## antipolar orthorhombic (Pbca) ZrO2 with N on 1.56% of the anion sites and Cl on 1.56% of the anion sites, fully relaxed Zr32O62NCl supercell
r²SCAN+rVV10 results
volume per cation site: 34.00 Å³

## GeO2 on (001) germanium, O atom (bonded to 3 Ge at 1.84 to 2.00 Å; 5.1 Å from the defect's centre; 1.9 Å into the amorphous GeO2 from the interface) at an O vacancy (charge 0; 4.9 Å into the amorphous GeO2 from the interface) in a stack
r²SCAN ΔSCF on HSE06 geometries results
remark: atoms' shifts narrowly missed their lab check; one small model of the interface; atoms move off their sites; not converged with the cell's size
core-level O 1s binding-energy shift (relative to the same atom without the defect): 1.44 eV

## gaseous Hf(MeCp)2(OMe), name: methoxobis(methylcyclopentadienyl)hafnium
G0W0@ωB97X-D3(BJ)//ωB97X-D3(BJ) results
remark: not checked against measurements
binding energy of occupied level 1 (counted from the highest, with levels of like energy grouped): 5.2 eV
binding energy of occupied level 2 (counted from the highest, with levels of like energy grouped): 8.0 eV
binding energy of occupied level 3 (counted from the highest, with levels of like energy grouped): 8.6 eV
binding energy of occupied level 4 (counted from the highest, with levels of like energy grouped): 8.9 eV
binding energy of occupied level 5 (counted from the highest, with levels of like energy grouped): 9.0 eV
binding energy of occupied level 6 (counted from the highest, with levels of like energy grouped): 9.9 eV

## monoclinic hafnia, Ca(Hf)-V(O) associate, charge +1, spin 1/2, on the O site with 3 Hf at a mean 2.08 Å, about C1 symmetry, nucleus: Ca with 6 O at 2.20 to 2.32 Å, part of the defect, 2.26 Å from the atom with the most spin
PBEsol on HSE06 geometries results
remark: this charge is never the stable one; the isotropic part lacks core polarization
isotropic ⁴³Ca hyperfine coupling a: 2.10 MHz
axial ⁴³Ca hyperfine coupling b (A∥ = a + 2b): -0.46 MHz

## OH-terminated amorphous SiO2 (4.1 OH nm⁻²), band of the Si-O stretch of O bonded to Hf and Si (mixed with the Si-O stretch of OH bonded to Si; one mode per cell) at the reacting site before the step O-H* + O-Hf(C5H5)(NMe2)2* → (O)2Hf(C5H5)(NMe2)* + HNMe2 (earlier: HfCp(NMe2)3 binds at O-H and loses NMe2 as HNMe2), in-plane cell area of 1.5 nm²
rev-vdW-DF2 results
remark: such values missed their lab check in r2SCAN+rVV10; one small patch, and a learned potential made the glass
harmonic wavenumber: 949 cm-1

## gaseous TaO(OH)(OtBu)2⁺, doublet, cation of: bis(tert-butoxo)(hydroxo)oxotantalum
ωB97X-D3(BJ) results
Hirshfeld charge on the Ta atom: 1.01 e
Hirshfeld charge on the lone O on the central Ta: -0.15 e
Hirshfeld charge on the hydroxo ligand: -0.06 e
Hirshfeld charge on each tert-butoxo ligand: 0.10 e
Hirshfeld spin population on the Ta atom: 0.02
Hirshfeld spin population on the lone O on the central Ta: 0.90

## the aqueous cleavage of the In-O bond of InCl2(H2O)-OIn(OH)2(H2O) (a cluster model of In2O3) by HCl, 3 further explicit waters, etchant at 1 mol/L, its parts already together, an alternative to the lowest path found, a path on which the metal first binds the new group
ωB97M-V/C-PCM//B3LYP-D4 results
remark: this method missed its lab check; the metal has fewer neighbors than in many solids, so may react far more easily than its film; the metal may hold too few waters; ωB97M-V's barriers on metals are below measured ones; forms with a further bridge, which can be much lower, were left out
Gibbs energy barrier at 25 °C (largest rise from the reactants or any minimum reached first): 63.1 kJ/mol

## CF2O adsorbed on the Ir(100) surface
optB88-vdW//rev-vdW-DF2 results
remark: the same calculation in rev-vdW-DF2 missed its lab check on binding energies
harmonic free energy of adsorption at 10 Pa (200 °C): 0.56 eV
harmonic free energy of adsorption at 10 Pa (300 °C): 0.82 eV
harmonic free energy of adsorption at 10 Pa (400 °C): 1.07 eV

## 4H-silicon carbide (P63mc), Pt(i) center, 4H polytype, neutral charge state, defect concentration 1 × 10²⁰ cm⁻³, directionally averaged
r²SCAN + T-matrix and Boltzmann transport results
remark: this method missed its lab check
lattice thermal conductivity at 200 K: 126 W/(m K)
lattice thermal conductivity at 400 K: 79.7 W/(m K)
lattice thermal conductivity at 600 K: 61.9 W/(m K)

## hydroxylated α-Al2O3(1-102) with 4.1 terminal and 4.1 bridging OH per nm², etch step HCl(g) → Cl (on 1 Al) + H (on 1 OH) (HCl splitting its H-Cl bond, starting over Al and O), simulation cell of 1.22 nm²
HSE06-D3(BJ)//r²SCAN+rVV10 results
calculated gap of the thin slab with its surface states (before the step): 6.15 eV
highest occupied level of the slab (before the step, relative to vacuum): -7.38 eV
lowest unoccupied level of the slab (before the step, relative to vacuum): -1.23 eV
calculated gap of the thin slab with its surface states (with the products adsorbed): 6.04 eV

## gaseous In2(C2H6NO)2(Et)4 in the saturated vapor over solid In2(C2H6NO)2(Et)4 (C2H6NO has SMILES NCC[O-]), molecular solid in P21/c, primitive cell of 2 formula units, assumed to pack like the corresponding aluminum compound
r²SCAN+rVV10//rev-vdW-DF2 results
remark: the same calculation in rev-vdW-DF2 missed its lab check on differences between like compounds; melting and decomposition are ignored
mole fraction (at the temperature where the vapor pressure is 1 Torr): 1

## P63mc phase of ZnO incorporating 1.2×10²¹ Re atoms per cm³ in place of 2.78% of its Zn atoms, dopants neutral and periodically arranged, cell fixed at undoped r2SCAN, Wyckoff site symmetry 1, no SOC
LAK on r²SCAN geometries results
remark: not checked against measurements; another form is close in energy, and other methods may prefer it
calculated mean energy of the minority-spin impurity band in the gap (above the valence band edge): 1.43 eV
calculated bottom of the minority-spin impurity band in the gap (above the valence band edge): 1.02 eV
calculated top of the minority-spin impurity band in the gap (above the valence band edge): 1.54 eV
filling of the minority-spin impurity band in the gap: 100 %
share on Re of the minority-spin impurity band in the gap: 26 %
share on Re's neighbors of the minority-spin impurity band in the gap: 16 %